Calculated properties

Q: What does ωB97X-D3(BJ) give for the vapor-phase ligand metathesis of BHBr₂ with AlH₃ giving BH₂Br and AlH₂Br?
A: The r(B–H) for the bond formed in the first product is 1.19 angstrom, the Mayer bond order (MBO) of the newly formed B–H bond in the first product is 0.98, the net atomic charge of B in the first product by Hirshfeld partitioning is 0.15 e, the r_Al–Br (new bond in product 2) is 2.25 angstrom, the Al–Br Mayer bond order in the second product (new bond) is 1.18 and the Hirshfeld partial charge q(Al) in the second product is 0.49 e.

Task: estimate the r²SCAN + a Boltzmann size-effect model result for AlLuSi in Cmcm ((110) surface orientation, in-plane transport direction orthogonal to [11̄0], no grain boundaries, purely diffuse surface scattering) (remark: not checked against measurements; its bulk resistivity comes from a calculation that missed its lab check).
Answer: square-wire resistivity at 295 K and 5 nm linewidth 56.8 micro-ohm cm, square-wire resistivity at 295 K and 10 nm linewidth 34.8 micro-ohm cm and square-wire resistivity at 295 K and 20 nm linewidth 23.7 micro-ohm cm

Task: estimate the r2SCAN result for O on As's site next to interstitial H in zinc-blende AlAs in F-43m (charge +2, Cs symmetry, local vibrational mode: the 3rd highest of 7, a bend or wag of H across its bond to O).
Answer: harmonic wavenumber shift Δν on substituting ¹⁸O for ¹⁶O at the defect's oxygen site -5.2 cm⁻¹

Task: estimate the rev-vdW-DF2 result for the reaction Ti(CH3CH(CH3)O)4* → Ti(CH3CH(CH3)O)3(CH3C(CH3)O)* + H* on Si/Ti-terminated C54-TiSi2(131) (axes a < b < c) (remark: this method puts whole depositions too far uphill).
Answer: reaction energy with each species adsorbed separately 0.19 eV

Task: estimate the RPBE//rev-vdW-DF2 result for the reaction Sc(Me-amd)3* → Sc(CH3NC(CH3)NCH2)(Me-amd)2* + H* on Al/Sc-terminated Al3Sc(111) precovered with 6.9 H per nm² (2.03 nm² cell, Me-amd: N,N'-dimethylacetamidinate) (remark: the layer rearranges into a higher form than its reference, and a lower one may exist; the search may have missed a lower arrangement of the layer).
Answer: apparent activation energy relative to the gas-phase reactant 2.37 eV

Q: What does r2SCAN give for Cu in Fm-3m (in uniaxial strain normal to (111), lateral lattice held) (remark: past the first instability in r2SCAN)?
A: The Cauchy stress at 15% tensile strain is 22.9 GPa.

Task: estimate the r2SCAN result for a Ga atom (bonded to 4 O; 3.99 Å from the defect) at interstitial H (charge -1; as a hydroxyl; nearest metals Zn at 2.5 Å, Zn at 2.5 Å, In at 2.7 Å, Ga at 2.7 Å and Zn at 3.2 Å) in non-crystalline In–Ga–Zn oxide with [In]:[Ga]:[Zn] = 2:1:3 (remark: such values missed their lab check; a learned potential made the glass; it may ionize in a larger cell; metals trap two of the electrons, and in HSE06 such forms are almost never as stable as charge +1; the sign means little, as η is near 1).
Answer: gallium-71 quadrupolar coupling C_Q 12.3 MHz and quadrupolar asymmetry parameter ηQ 0.92

Task: estimate the r²SCAN-D4/SMD//B3LYP-D4 result for the aqueous cleavage of the Si-Ge bond of Si(OH)3-Ge(GeH3)3 (a cluster model of SiGe) by HF (3 further explicit waters, etchant at 1 mol/L, associative path) (remark: this method missed its lab check; ωB97M-V's barriers for Ge and SiGe are far above those from measured etch rates).
Answer: Gibbs free energy barrier at 25 °C (largest rise from the reactants or any preceding minimum) 42.8 kJ/mol and log10 of the Eyring rate constant per bond (s⁻¹) at 25 °C and 1 M etchant 5.3

Q: What does DD-PBE0 on HSE06 geometries give for a Ga vacancy next to S substituting for As in cubic GaAs (charge -1, spin 1/2, about Cs symmetry, nucleus: As with 4 Ga at 2.45 to 2.47 Å, 4.17 Å from the atom with the most spin, mean of 2 alike)?
A: The net spin within the atom's Voronoi cell is 0.022 electrons.

Task: estimate the rev-vdW-DF2//r²SCAN+rVV10 result for the reaction HF(g) → HF(surface, split or whole) on rearranged form of fluorinated monoclinic ZrO2(-111), with F, after adsorbing 6.0 HF per nm² (1.33 nm² cell) (remark: not checked against measurements; a rebuilt layer, which a real surface needn't reach).
Answer: average reaction energy from 4.5 per nm² to this coverage -0.99 eV

Q: What does r²SCAN-D4/SMD//B3LYP-D4 give for the aqueous cleavage of the In-O bond of In(OH)2(H2O)-OZn(OH)(H2O)2 (a cluster model of an oxide of In, Ga, Zn or Sn, such as IGZO or ITO) by H3PO4 (3 further explicit waters, etchant at 1 mol/L, a path on which the metal first binds the new group) (remark: this method missed its lab check; the change with temperature is unreliable; the metal has fewer neighbors than in many solids, so may react far more easily than its film; the metal may hold too few waters; ωB97M-V's barriers on metals are below measured ones; forms with a further bridge, which can be much lower, were left out)?
A: The log10 of the Eyring rate constant per bond (s⁻¹) at 160 °C and 1 M etchant is 9.3.

Q: What does HSE06 on r²SCAN geometries give for an Co atom inserted into amorphous HfSiO₄ (total charge 0, sample mean over the set of cells) (remark: not checked against measurements; a learned potential made the glass; charge or spin leaves the guest in some cells; an electronic state is unsure)?
A: The migration barrier over 10 Å from the lowest-energy site is 1.17 eV.

Q: What does HSE06 on r²SCAN geometries give for an O atom (bonded to 3 Ga; 2.68 Å from the defect) at an O vacancy (charge 0; the missing O was bonded to 3 Ga; nearest metals Ga at 1.4 Å, Ga at 1.6 Å, Ga at 2.6 Å, Ga at 3.3 Å and Ga at 3.3 Å) in amorphous ternary oxide containing gallium and zinc in a mole ratio of 5 to 1 (remark: such values missed their lab check; a learned potential made the glass; includes a lasting rearrangement of the glass)?
A: The ¹⁷O NMR quadrupolar coupling parameter C_Q is 4.25 MHz.

Q: What does r2SCAN give for Sc substituting for Si next to F substituting for C in 4H-SiC (4H polytype, charge +1, Cs symmetry, atom: the defect's F, with 2 Si and 1 Sc as neighbours)?
A: The highest single-atom vibrational wavenumber with all other atoms frozen is 413 cm⁻¹, the single-atom vibrational frequency along the axis of intermediate stiffness with all other atoms frozen is 278 cm⁻¹ and the single-atom vibrational frequency in the softest direction with all other atoms frozen is 235 cm⁻¹.

Task: estimate the r²SCAN with a full core hole result for an O atom (of a hydroxyl; neighbours Ga at 1.96 Å (which has 5 O), Ga at 2.28 Å (5 O), In at 2.28 Å (6 O); H at 0.990 Å; 0.99 Å from the defect) at interstitial H (charge +1; as a hydroxyl; nearest metals Ga at 2.4 Å, In at 2.6 Å, Ga at 2.7 Å, In at 2.7 Å and Ga at 2.8 Å) in amorphous ternary oxide containing indium and gallium in a mole ratio of 2 to 1 (remark: such values missed their lab check; a learned potential made the glass).
Answer: O K-edge onset energy relative to that of the same atom in the defect-free cell 1.84 eV and centre-of-gravity shift of the O K-edge absorption spectrum with respect to the same atom in the defect-free cell 0.72 eV

Task: estimate the PBEsol result for zincblende Zn₀.₆₇Mg₀.₃₃O with 16.7% Ca cation substitution (stress-free, Zn₂₄Mg₁₆Ca₈O₄₈ SQS supercell, one configuration) (remark: not checked against measurements).
Answer: relative energy with respect to the wurtzite phase 39.6 meV per formula unit

Task: estimate the harmonic transition-state theory on r²SCAN+rVV10//rev-vdW-DF2 result for the reaction SiHCl3* → SiHCl2* + Cl* on Si-terminated tetragonal MoSi2(112) precovered with 3.6 (Cp) per nm² (cell cross-section 1.65 nm^2) (remark: the same calculation in rev-vdW-DF2 missed its lab check on clean surfaces' barriers; the layer rearranges into a higher form than its reference, and a lower one may exist; the barrier may be too high, as the path starts above the reactants' lowest state; the search may have missed a lower arrangement of the layer; DFT didn't follow the whole path).
Answer: log10 of the site-normalized backward rate constant in s⁻¹ at unit coverages, 300 °C -3.0

Task: estimate the binary-encounter-Bethe (BEB) theory on G0W0 levels//ωB97X-D3(BJ) result for gaseous BF2(NH3) (name: amminedifluoroboron) (remark: not checked against measurements).
Answer: Maxwellian EII rate coefficient at kT_e = 2 eV 4e-16 m³/s, Maxwellian EII rate coefficient at kT_e = 3 eV 1.9e-15 m³/s, Maxwellian EII rate coefficient at kT_e = 5 eV 9.3e-15 m³/s and Maxwellian EII rate coefficient at kT_e = 10 eV 4.5e-14 m³/s

Q: What does HSE06 give for N substituting for O next to F substituting for O in ferroelectric orthorhombic HfO₂ (charge -1, spin 1/2, on the O site with 3 Hf at a mean 2.10 Å and the O site with 4 Hf at a mean 2.18 Å, about C1 symmetry, nucleus: F with 3 Hf at 2.15 to 2.31 Å, part of the defect, 2.15 Å from the atom with the most spin) (remark: this charge is never the stable one; the electron may be partly the host's own; in a test radical the isotropic part was over 25% off the all-electron value)?
A: The principal fluorine-19 hyperfine coupling closest to zero is 6.18 MHz, the principal fluorine-19 hyperfine coupling of intermediate magnitude is -7.20 MHz, the principal value of A(¹⁹F) with the largest magnitude is -8.90 MHz and the core contribution to the ¹⁹F Fermi-contact hyperfine coupling is -0.87 MHz.

Task: estimate the DD-PBE0 on HSE06 geometries result for a P vacancy next to Zn substituting for Ga in zinc blende GaP in F4̄3m (charge +1, spin 1/2, about C3v symmetry, nucleus: Zn with 3 P at 2.30 Å, part of the defect, 4.32 Å from the atom with the most spin) (remark: this charge is never the stable one).
Answer: ⁶⁷Zn electric quadrupole coupling e²qQ/h 59.3 MHz and net spin within the atom's Voronoi cell 0.049 electrons

Task: estimate the r²SCAN on r²SCAN+rVV10 geometries result for intact adsorbed N2H4 on α-cristobalite SiO₂(101) slab with a surface F density of 4.9 atoms/nm² (surface concentration Γ = 0.61 nm⁻²).
Answer: vacuum-level shift upon adsorption (vs. the adsorbate-free surface) -0.98 eV

Task: estimate the PBEsol result for C-substituted t-phase HfO₂ (space group P42/nmc), 1.56% of anion sites C, 1.56% of O sites vacant for charge compensation (Hf₃₂CO₆₂ supercell, zero stress) (remark: not checked against measurements; the tetragonal cell is distorted, and is tetragonal only on average).
Answer: shortest lattice parameter of the pseudocubic cell 5.064 angstrom, middle pseudocubic lattice parameter 5.064 angstrom and longest edge of the pseudocubic cell 5.148 angstrom

Task: estimate the r²SCAN+rVV10 result for a gain peak (mostly the Si-H stretch of SiH bonded to three Si) in the infrared difference spectrum (after less before, reacting groups only, field normal to the surface, 20 cm-1 line width) of the step BH3(g) → BH2* + H* (at neighbouring atoms of two dimers in one row (bare Si and bare Si)) on Si(001)-(2×1) surface terminated with hydrogen except at the reaction site (supercell cross-section 2.4 nm²) (remark: not checked against measurements; the product may have lower forms).
Answer: IR intensity gained per cell (single-line equivalent at equal height) 11 km/mol

Task: estimate the HSE06 on r²SCAN geometries result for a Ga atom (with a share of the trapped electrons; neighbours O at 1.92, 2.01, 2.04 and 2.11 Å; nearest metal Zn at 2.73 Å; 1.56 Å from the defect) at an O vacancy (charge 0; the missing O was bonded to 2 Ga and 1 Zn; nearest metals Ga at 1.6 Å, Zn at 1.7 Å, Ga at 2.2 Å, Ga at 2.6 Å and In at 3.3 Å) in non-crystalline In–Ga–Zn oxide with [In]:[Ga]:[Zn] = 1:4:1 (remark: such values missed their lab check; a learned potential made the glass).
Answer: gallium-71 quadrupolar coupling C_Q -17.5 MHz and quadrupolar asymmetry parameter ηQ 0.42